First-principles data

Crystal, Case, Functional, Enthalpy of mixing from the two-dimensional end members HfTaS2Se2 and HfTaS2Te2 of the same structure type [meV per atom]
HfTaS2TeSe, 2D sheet, PBE, 1.893